First-principles data

[HISS + one-dimensional multiphonon theory with HSE06 coupling] monoclinic zirconia, rhodium atom occupying a zirconium lattice site, net spin 1 μB at charge 0 and 0 μB at charge -1 (remark: the host also self-traps holes; from an extrapolated curve; other routes probably dominate; such values missed their lab check badly, and real capture can be far faster): direct multiphonon hole capture cross-section at 300 K, charge state -1 = 5.7e-19 cm²
[r²SCAN + one-dimensional multiphonon theory with HSE06 coupling] IGZO in #10, sulfur atom occupying an oxygen lattice site, with its cations ordered, on the O site with 2 Ga + 2 Zn neighbours at a mean 2.03 Å, net spin 1 μB at charge +1 and 0 μB at charge 0, in a metastable form at charge 0 (remark: one charge is never the lowest (negative U); from an extrapolated curve; such values missed their lab check badly, and real capture can be far faster): direct multiphonon hole capture cross-section at 300 K, charge state 0 = 7e-16 cm²
[r²SCAN + one-dimensional multiphonon theory with HSE06 coupling] bixbyite indium oxide, bismuth atom occupying an indium lattice site, on the In site with 6 O neighbours at a mean 2.19 Å, net spin 0 μB at charge +2 and 1 μB at charge +1, in a metastable form at charge +2 (remark: from an extrapolated curve; near or past the s-wave limit, so it only shows fast capture; such values missed their lab check badly, and real capture can be far faster): direct NMP electron capture cross section, 300 K, charge state +2 = 5.7e-12 cm²
[DD-r²SCAN + one-dimensional multiphonon theory with HSE06 coupling] gallium nitride, platinum in an interstitial position, net spin 1 μB at charge +1 and 0 μB at charge 0 (remark: from an extrapolated curve; such values missed their lab check badly, and real capture can be far faster): direct multiphonon hole capture cross-section at 300 K, charge state 0 = 3.1e-19 cm²
[DD-r²SCAN + one-dimensional multiphonon theory with HSE06 coupling] 4H-silicon carbide, vacancy-fluorine pair (v_{Si}–F_{C}), on the hexagonal site of Si and the quasi-cubic site of C, net spin 1 μB at charge +2 and 2 μB at charge +1 (remark: may be a broken-symmetry spin state; such values missed their lab check badly, and real capture can be far faster): direct multiphonon hole capture cross-section at 300 K, charge state +1 = 4.2e-20 cm²
[r²SCAN + one-dimensional multiphonon theory with HSE06 coupling] aluminum nitride, vacancy-yttrium pair (v_{Al}–Y_{Al}), net spin 2 μB at charge -1 and 1 μB at charge -2, in a metastable form at charge -1 (remark: from an extrapolated curve; other routes probably dominate; such values missed their lab check badly, and real capture can be far faster): direct multiphonon hole capture cross-section at 300 K, charge state -2 = 9.6e-19 cm²
[HSE06 + one-dimensional multiphonon theory] β-silicon nitride in #176, phosphorus atom occupying a silicon lattice site, net spin 0 μB at charge +1 and 1 μB at charge 0 (remark: one charge is never the lowest (negative U); from an extrapolated curve; near or past the s-wave limit, so it only shows fast capture; such values missed their lab check badly, and real capture can be far faster): direct NMP electron capture cross section, 300 K, charge state +1 = 8.8e-13 cm², direct NMP electron capture cross section, 150 K, charge state +1 = 1.9e-12 cm², direct NMP electron capture cross section, 450 K, charge state +1 = 5.4e-13 cm², C_n (300 K, direct multiphonon capture, defect charge q = +1 before capture) = 1.2e-05 cm³/s, local Arrhenius activation energy of the electron-capture cross-section σ_n at about 300 K, trap charge +1 before capture = -0.03 eV
[r²SCAN + one-dimensional multiphonon theory with HSE06 coupling] monoclinic hafnium oxide, ruthenium atom occupying a hafnium lattice site, net spin 1 μB at charge -1 and 0 μB at charge -2 (remark: depends on where the coupling is taken; such values missed their lab check badly, and real capture can be far faster): direct NMP electron capture cross section, 300 K, charge state -1 = 1e-21 cm²
[r²SCAN + one-dimensional multiphonon theory with HSE06 coupling] α-quartz silica in #154, zirconium atom occupying a silicon lattice site, net spin 0 μB at charge 0 and 1 μB at charge -1 (remark: the same atoms are lower as another defect; from an extrapolated curve; such values missed their lab check badly, and real capture can be far faster): direct NMP electron capture cross section, 300 K, charge state 0 = 1.1e-19 cm²
[DD-r²SCAN + one-dimensional multiphonon theory with HSE06 coupling] corundum (alumina), yttrium atom occupying an aluminum lattice site, net spin 1 μB at charge +1 and 0 μB at charge 0 (remark: the carrier changes its orbital on the way; from an extrapolated curve; such values missed their lab check badly, and real capture can be far faster): direct multiphonon hole capture cross-section at 300 K, charge state 0 = 4.6e-16 cm²
[HSE06 + one-dimensional multiphonon theory] hexagonal La2O3 in P-3m1, Mn on La's site, net spin 2 μB at charge +2 and 3 μB at charge +1 (remark: one charge is never the lowest (negative U); the carrier changes its orbital on the way; from an extrapolated curve; other routes probably dominate; such values missed their lab check badly, and real capture can be far faster): direct NMP electron capture cross section, 300 K, charge state +2 = 1.2e-23 cm², direct NMP electron capture cross section, 450 K, charge state +2 = 4.6e-22 cm², C_n (300 K, direct multiphonon capture, defect charge q = +2 before capture) = 1.4e-16 cm³/s, local Arrhenius activation energy of the electron-capture cross-section σ_n at about 300 K, trap charge +2 before capture = 0.22 eV
[r²SCAN + one-dimensional multiphonon theory with HSE06 coupling] zinc-blende SiGe in F-43m, interstitial B, an ordered alloy, net spin 0 μB at charge +1 and 1 μB at charge 0, in a metastable form at charge +1 (remark: one charge is never the lowest (negative U); from an extrapolated curve; such values missed their lab check badly, and real capture can be far faster): direct multiphonon hole capture cross-section at 300 K, charge state 0 = 1.3e-15 cm²
[HISS + one-dimensional multiphonon theory with HSE06 coupling] silicon, substitutional palladium, net spin 0 μB at charge +2 and 1 μB at charge +1 (remark: the carrier changes its orbital on the way; such values missed their lab check badly, and real capture can be far faster): direct multiphonon hole capture cross-section at 300 K, charge state +1 = 5.3e-16 cm²
[r²SCAN + one-dimensional multiphonon theory with HSE06 coupling] gallium arsenide, ruthenium atom occupying a gallium lattice site, net spin 0 μB at charge +1 and 1 μB at charge 0 (remark: from an extrapolated curve; other routes probably dominate; such values missed their lab check badly, and real capture can be far faster): direct NMP electron capture cross section, 300 K, charge state +1 = 1e-17 cm²
[HISS + one-dimensional multiphonon theory with HSE06 coupling] MgO in Fm-3m, S on O's site, net spin 0 μB at charge +4 and 1 μB at charge +3 (remark: a lower electronic state was found; one charge is never the lowest (negative U); an unsure charge correction; one vibration describes it poorly; from an extrapolated curve; other routes probably dominate; such values missed their lab check badly, and real capture can be far faster): direct NMP electron capture cross section, 300 K, charge state +4 = 5e-24 cm²
[r²SCAN + one-dimensional multiphonon theory with HSE06 coupling] hafnon (hafnium silicate), missing oxygen atom, net spin 0 μB at charge +2 and 1 μB at charge +1 (remark: one charge is never the lowest (negative U); one vibration describes it poorly; other routes probably dominate; depends on where the coupling is taken; such values missed their lab check badly, and real capture can be far faster): direct NMP electron capture cross section, 300 K, charge state +2 = 1e-17 cm², direct multiphonon hole capture cross-section at 300 K, charge state +1 = 3.5e-21 cm²
[DD-r²SCAN + one-dimensional multiphonon theory with HSE06 coupling] β-Ga2O3 in C2/m, Tc on Ga's site, on the Ga site with 6 O neighbours at a mean 2.00 Å, net spin 2 μB at charge +2 and 3 μB at charge +1 (remark: the host also self-traps holes; from an extrapolated curve; the repulsion is overstated; such values missed their lab check badly, and real capture can be far faster): direct multiphonon hole capture cross-section at 300 K, charge state +1 = 1.1e-20 cm²
[HISS + one-dimensional multiphonon theory with HSE06 coupling] zinc oxide, rhodium atom occupying a zinc lattice site, net spin 1 μB at charge +2 and 2 μB at charge +1 (remark: other routes probably dominate; such values missed their lab check badly, and real capture can be far faster): direct NMP electron capture cross section, 300 K, charge state +2 = 3.5e-18 cm²
[HISS + one-dimensional multiphonon theory with HSE06 coupling] diamond (carbon), substitutional hafnium, net spin 0 μB at charge 0 and 1 μB at charge -1 (remark: such values missed their lab check badly, and real capture can be far faster): direct NMP electron capture cross section, 300 K, charge state 0 = 1.8e-15 cm²
[r²SCAN + one-dimensional multiphonon theory with HSE06 coupling] germanium, substitutional iridium, net spin 0 μB at charge +1 and 1 μB at charge 0 (remark: from an extrapolated curve; other routes probably dominate; such values missed their lab check badly, and real capture can be far faster): direct NMP electron capture cross section, 300 K, charge state +1 = 5.8e-23 cm²
[HSE06 + one-dimensional multiphonon theory] zinc-blende InP in F-43m, Ga on P's site, net spin 2 μB at charge 0 and 1 μB at charge -1 (remark: the spin is unsure; the carrier changes its orbital on the way; from an extrapolated curve; other routes probably dominate; depends on where the coupling is taken; such values missed their lab check badly, and real capture can be far faster): direct NMP electron capture cross section, 300 K, charge state 0 = 8.8e-21 cm², direct NMP electron capture cross section, 150 K, charge state 0 = 3.2e-21 cm², direct NMP electron capture cross section, 450 K, charge state 0 = 1.2e-20 cm², C_n (300 K, direct multiphonon capture, defect charge q = 0 before capture) = 3.6e-13 cm³/s, local Arrhenius activation energy of the electron-capture cross-section σ_n at about 300 K, trap charge 0 before capture = 0.03 eV